crystal, space group, system, method, result
Hg2CdSe3, Imm2, -, HSE06, E_form -0.46 eV per atom
Mn2Ga3(100), P4/m, -, r2SCAN, surface energy σ 1.13 J/m²
Y2CH, R-3m, gap: HSE06, "r2SCAN, with independent particles", thickness needed to block 193 nm light to OD 3 73 nm; real part of the film's complex refractive index at 193 nm 1.98; Im(ñ) of the film at 193 nm 1.46
ScInSe3, Cmc21, -, r2SCAN+rVV10, minimum splitting between the top two valence bands near the VBM 0.15 eV; minimum eigenvalue of the hole effective-mass tensor 0.27 m_0; hole effective mass in the heaviest direction 2.04 m_0; splitting between the spin-up and spin-down valence band maxima 0.00 eV; energy separation between the highest and second-highest valence bands at the VBM k-point 0.23 eV
CuSb3, R-3m, -, r2SCAN+rVV10, bulk modulus 76 GPa
Zr2InN, P63/mmc, -, r2SCAN, "line resistivity at 8 nm linewidth and 300 K (square cross-section, r2SCAN with any spin-orbit coupling correction) 47.8 micro-ohm cm; r2SCAN Drude scattering time τ of electrons at room temperature, including any SOC correction 11.3 fs; phonon-limited electrical resistivity at 77 K from the Ziman formula 3.95 micro-ohm cm; plasma frequency ωp (r²SCAN, with any spin-orbit correction) 3.74 eV; relative increase in electron-phonon resistivity with temperature at room temperature in r²SCAN (spin-orbit correction included, if any) 0.393 % per K; ratio of worst-direction to best-direction resistivity in r2SCAN, after any SOC correction 1.14"
AgBiOTe, P4/nmm, -, AMSET (on r2SCAN's bands), μn (photodiode) 249.8 cm2/V·s; hole mobility in the photodiode 58.5 cm2/V·s
Ta2Ga5, P4/mbm, -, r2SCAN, volumetric mass density 9.96 g/cm3; E_compound − E_competing phases 11 meV per atom; cohesive energy of the solid 4.53 eV per atom; Fermi-level density of states 0.33 per eV per atom